Formula & Space group & Method & Average Bader volume per Y atom [Å^3] & Average Bader volume per Co atom [Å^3] & Average Bader volume per Au atom [Å^3] \\
\hline
monoclinic Y$_{3}$CoAu & No. 12 & r2SCAN & 19.2 & 28.4 & 35.1 \\